Calculated properties

[PBE0-D3(BJ)/SMD//B3LYP-D4] aqueous cleavage of the Si-N bond of Si(OSi(OH)3)(OH)2-NHSiH3 (a cluster model of nitride with silica on it) by F⁻ with NH4⁺, 3 further explicit waters, etchant at 1 mol/L, its parts already together, associative path (remark: this method missed its lab check; in ωB97M-V/SMD it lies below a neighboring minimum, so is no barrier from that side): free energy of the H-transfer transition state TS3 relative to the isolated reactants at 25 °C = 18.1 kJ mol⁻¹, fourth transition-state free energy with respect to infinitely separated reactants (silicon–nitrogen bond cleavage, 25 °C) = 25.3 kJ mol⁻¹
[LC-ωPBE-D3(BJ)/SMD//B3LYP-D4] attack of H2O2 on the oxidized zirconium nitride surface model Zr(OH)3-NHZr(OH)3 in water that cleaves Zr–N and leaves O–O intact, 3 further explicit waters, etchant at 1 mol/L, a path on which the metal first binds the new group (remark: this method missed its lab check; in ωB97M-V/SMD it lies below a neighboring minimum, so is no barrier from that side; includes the metal's uptake of water; the metal may hold too few waters; forms with a further bridge, which can be much lower, were left out): free energy of the H-transfer transition state TS3 relative to the isolated reactants at 25 °C = -159.1 kJ mol⁻¹
[PBE0-D3(BJ)/SMD//B3LYP-D4] HF-mediated scission, with H3O⁺ present, of the Ge-Ge σ bond in Ge(OH)3-GeH3 in water (cluster model of germanium), 3 further explicit waters, etchant at 1 mol/L, its parts already together, associative path (remark: this method missed its lab check; in ωB97M-V/SMD it lies below a neighboring minimum, so is no barrier from that side): free energy of the H-transfer transition state TS3 relative to the isolated reactants at 25 °C = 164.1 kJ mol⁻¹